First-principles data

Formula, Symmetry, Case, Method, Remark, Result
ordered Hf₀.₅Ti₀.₅S₀.₅Se₁.₅, Pm, "atomically thin sheet, layer count 1", PBE+D3(BJ), -, formation energy -1.18 eV/atom
PtTe, -, "slab model of the (101̄0) surface, approximately 7 Å thick", GGA-PBEsol, doubtful, density of states within about 0.2 eV of the Fermi level 0.505 states/eV per atom